First-principles data

Q: What does LAK on r2SCAN geometries give for an O atom (bonded to 2 In and 1 Ga; 3.77 Å from the defect) at interstitial H (charge -1; as H on metal; nearest metals Ga at 1.6 Å, Ga at 2.5 Å, In at 2.7 Å, Ga at 3.2 Å and Ga at 3.8 Å) in low-density non-crystalline InGaZnO4 (mass density 5.24 g/cm³) (remark: such values missed their lab check; a learned potential made the glass; usually not the lowest form at this charge)?
A: The C_Q (e²qQ/h) of ¹⁷O is 4.88 MHz.